Calculations on Zr₄PbCdC₂ (space group #187) with r2SCAN yield a density of states within about 0.2 eV of the Fermi energy of 0.419 states/eV per atom.
With r2SCAN, we obtain for Zr3CrAl2C2 (space group P3m1) a density of states within about 0.2 eV of the Fermi energy of 0.449 states/eV per atom and a maximum local spin moment of 0.000 μ_B.
With HSE06, we obtain for Ta₄RhFe₃ (space group #123) (+0.75% [100]/[001] shear strain) a density of states within about 0.2 eV of the Fermi energy of 0.630 states/eV per atom, a spin polarisation near the Fermi level of 37.60 % and a maximum local spin moment of 2.692 μ_B.
With PBEsol, we obtain for D019 WIr₃ ((112̄0) plane strained biaxially by +1.6%) a density of states within about 0.2 eV of the Fermi energy of 0.548 states/eV per atom, an energy relative to the unstrained structure of 17.62 meV/atom and a mean in-plane stress σ∥ (positive = tensile) of 12.05 GPa.
With MS-PBEl, we obtain for LaFeIrGa2 (space group I-4m2) (on the lattice of LaFeIrSi2) a density of states within about 0.2 eV of the Fermi energy of 0.627 states/eV per atom, a spin polarisation near the Fermi level of -22.01 % and a maximum local spin moment of 1.990 μ_B.
Calculations on Hf₄TiCr (space group #38) with r2SCAN yield a density of states within about 0.2 eV of the Fermi energy of 1.161 states/eV per atom.
With TASK, we obtain for Hf₂VSe₆ (space group #12) a density of states within about 0.2 eV of the Fermi energy of 0.409 states/eV per atom, a spin polarisation near the Fermi level of 74.23 % and a maximum local spin moment of 1.708 μ_B.
With r2SCAN, we obtain for ordered Mo₀.₅W₀.₅Pt₂ (space group #12) ((100) plane strained biaxially by -1.6%) a density of states within about 0.2 eV of the Fermi energy of 0.531 states/eV per atom, an energy relative to the unstrained structure of 15.95 meV/atom and a mean in-plane stress σ∥ (positive = tensile) of -10.93 GPa.
Calculations on SrLi₂InGe (space group #107) with PBEsol yield a density of states within about 0.2 eV of the Fermi energy of 0.475 states/eV per atom.
With PBEsol+SOC, we obtain for Ni₅Al (space group #123) a density of states within about 0.2 eV of the Fermi energy of 1.203 states/eV per atom, a maximum local spin moment of 0.492 μ_B and a highest atom-resolved orbital moment mL in absolute value of 0.036 μ_B.
Calculations on In₂B₃NSb₄ (space group #160) with SOGGA yield a density of states within about 0.2 eV of the Fermi energy of 0.275 states/eV per atom.
With r2SCAN, we obtain for CoNi₅ (space group #123) (+1.5% (001) biaxial strain, out-of-plane dimension fixed) a density of states within about 0.2 eV of the Fermi energy of 1.121 states/eV per atom, a spin polarisation near the Fermi level of -76.53 %, a maximum local spin moment of 1.971 μ_B, an energy relative to the unstrained structure of 6.219 meV/atom and a mean in-plane stress σ∥ (positive = tensile) of 6.674 GPa.
With r2SCAN+SOC, we obtain for HfRh₄In₂Si (space group #123) a density of states within about 0.2 eV of the Fermi energy of 0.431 states/eV per atom.
With PBEsol, we obtain for Mg₇Sn (space group #225) (+3% (001) biaxial strain, out-of-plane dimension fixed) a density of states within about 0.2 eV of the Fermi energy of 0.410 states/eV per atom, an energy relative to the unstrained structure of 11.18 meV/atom and a mean in-plane stress σ∥ (positive = tensile) of 2.420 GPa.
With r2SCAN, we obtain for ScHf3C2Se2 (space group P3m1) (on the lattice of ScHf3C2S2) a density of states within about 0.2 eV of the Fermi energy of 0.293 states/eV per atom.
With BEEF-vdW, we obtain for CoCu4Al2 (space group I4mm) a density of states within about 0.2 eV of the Fermi energy of 0.641 states/eV per atom, a spin polarisation near the Fermi level of -48.16 % and a maximum local spin moment of 1.680 μ_B.
With r2SCAN, we obtain for Ce₃Ni₂B₂N₃ (space group #139) ((001) plane strained biaxially by +0.5%) a density of states within about 0.2 eV of the Fermi energy of 0.994 states/eV per atom, an energy relative to the unstrained structure of 0.806 meV/atom and a mean in-plane stress σ∥ (positive = tensile) of 1.693 GPa.
With PBEsol+SOC, we obtain for CoAg (space group #129) (lattice fixed to that of CoPt) a density of states within about 0.2 eV of the Fermi energy of 0.724 states/eV per atom, a maximum local spin moment of 1.572 μ_B and a highest atom-resolved orbital moment mL in absolute value of 0.060 μ_B.
Calculations on InTe₂ (space group #63) with LDA (remark: doubtful) yield a density of states within about 0.2 eV of the Fermi energy of 0.456 states/eV per atom.
Calculations on Hf₂VS₆ (space group #148) with LDA (remark: doubtful) yield a density of states within about 0.2 eV of the Fermi energy of 0.513 states/eV per atom.
Calculations on VNi₂Si₂ (space group #139) with SCAN yield a density of states within about 0.2 eV of the Fermi energy of 0.318 states/eV per atom, a spin polarisation near the Fermi level of -54.41 % and a maximum local spin moment of 1.104 μ_B.
With LDA, we obtain for Ti₂Ag₃Al₃ (space group #47) a density of states within about 0.2 eV of the Fermi energy of 0.761 states/eV per atom.
With HISS, we obtain for RhCo₆Pt (space group #187) a density of states within about 0.2 eV of the Fermi energy of 0.220 states/eV per atom, a spin polarisation near the Fermi level of -15.19 % and a maximum local spin moment of 2.182 μ_B.
Calculations on IrB (space group #63) with r2SCAN yield a density of states within about 0.2 eV of the Fermi energy of 0.112 states/eV per atom.
With HSE06, we obtain for Co3PtCu2 (space group Amm2) (on the lattice of Co3NiCu2) a density of states within about 0.2 eV of the Fermi energy of 0.325 states/eV per atom, a spin polarisation near the Fermi level of -47.58 % and a maximum local spin moment of 2.163 μ_B.
Calculations on rhombohedral Po with HSE03 yield a density of states within about 0.2 eV of the Fermi energy of 0.540 states/eV per atom and a mean Fermi speed of 17.33 10⁵ m/s.
Calculations on IrMgIn₃ (space group #221) with AM05 yield a density of states within about 0.2 eV of the Fermi energy of 0.451 states/eV per atom.
With r2SCAN, we obtain for BaVO₃ (space group #221) a density of states within about 0.2 eV of the Fermi energy of 0.311 states/eV per atom, a spin polarisation near the Fermi level of 99.44 % and a maximum local spin moment of 1.067 μ_B.
Calculations on Ba2NiAg3Si2 (space group P3m1) (at 6 GPa) with r2SCAN yield a density of states within about 0.2 eV of the Fermi energy of 0.402 states/eV per atom.
With r2SCAN, we obtain for NiAg₈ (space group #139) (+4.5% [001]/[100] shear strain) a density of states within about 0.2 eV of the Fermi energy of 0.317 states/eV per atom, an energy relative to the unstrained structure of 5.761 meV/atom and a shearing stress (τ) of 2.401 GPa.
Calculations on ordered PBr₁.₅I₁.₅ (space group #174) (at 3 GPa) with rev-vdW-DF2 yield a density of states within about 0.2 eV of the Fermi energy of 0.756 states/eV per atom.
With TM, we obtain for AgZnIn₂ (space group #166) a density of states within about 0.2 eV of the Fermi energy of 0.337 states/eV per atom.